First-principles data

## β-Ga2O3 (space group C2/m) doped with 6.3×10²⁰ cm⁻³ S substituting for 1.11% of the O, periodic array of neutral dopants, site beside 3 Ga (1 of them tetrahedral), at the undoped r2SCAN lattice
r²SCAN results
remark: not checked against measurements
average relative lattice constant change expected on relaxing the supercell: 0.237 %
fractional change in lattice parameter a upon cell relaxation: 0.050 %
relative change in the b lattice constant if the cell were allowed to relax: 0.244 %
lattice strain normal to a and b if the cell were freed: 0.417 %
lattice strain Δa/a_0 normalised by the number of dopant atoms per unit volume: 3.73 Å³
calculated change in E_g due only to the lattice strain from the dopants: -0.057 eV